DFT results

Calculations on the CH adlayer on the Si-terminated TiSi(210) surface (b < c < a) (0.97 nm² surface supercell) with rev-vdW-DF2 yield a work function for an areal density of 1.0 adsorbates per nm² of 4.55 eV, a Δq_Bader per adsorbate (mean, negative for electron gain) at 1.0 nm⁻² of -1.43 e, a work function for an areal density of 4.1 adsorbates per nm² of 4.42 eV, a Δq_Bader per adsorbate (mean, negative for electron gain) at 4.1 nm⁻² of -1.43 e, a work function for an areal density of 6.2 adsorbates per nm² of 4.25 eV and a Δq_Bader per adsorbate (mean, negative for electron gain) at 6.2 nm⁻² of -1.44 e.